Simulation summary

| compound | symmetry | case | functional | percentage ratio of third-order to harmonic forces under classical thermal sampling | 100 × τ_4ph⁻¹/τ_total⁻¹ for heat-carrying modes | tunnelling contribution as a percentage of thermal conductivity |
|---|---|---|---|---|---|---|
| MgNbOsAl intermetallic | #216 | at a temperature of 600 K | r2SCAN meta-GGA | 15 | 6 | 3 |
| calcium bismuth hafnium oxide CaBi₂HfO₆ | #146 | at a temperature of 300 K | r2SCAN meta-GGA | 16 | 16 | 24 |
| ruthenium silicide Ru₅Si₃ | #55 | at a temperature of 300 K | r2SCAN meta-GGA | 16 | 7 | 12 |
| SnBSe₃ | #1 | at a temperature of 300 K | r2SCAN+rVV10 | 17 | 9 | 9 |
| chromium tungsten oxide CrWO₄ | #65 | at a temperature of 600 K | r2SCAN+U | 18 | 7 | 2 |
| TlCuZrS3 | Cmcm | at 300 K | r2SCAN meta-GGA | 22 | 19 | 11 |
| Na₄NiTeO₆ | #2 | at a temperature of 600 K | r2SCAN+U | 23 | 14 | 33 |
| PtGeS₄ | #12 | at a temperature of 300 K | r2SCAN+rVV10 | 13 | 3 | 0.00 |
| nickel molybdate (NiMoO₄) | #63 | at a temperature of 600 K | r2SCAN+U | 20 | 10 | 8 |
| cesium potassium ytterbium phosphide CsKYb₂P₂ | #99 | at a temperature of 300 K | r2SCAN+rVV10 | 22 | 25 | 7 |
| dimagnesium carbide (Mg₂C) | #225 | at a temperature of 600 K | r2SCAN meta-GGA | 21 | 17 | 7 |
| half-Heusler ScNiBi | F-43m | at 600 K | r2SCAN meta-GGA | 22 | 10 | 1 |